First-principles data

crystal & system & functional & internal Ti-F bond length of the adsorbate [Å] \\
\hline
TiF4 adsorbed on Si-terminated C54-TiSi2(111) precovered with 3.7 N(CH3)2 per nm² & 1.36 nm² cell & rev-vdW-DF2 & 1.78 \\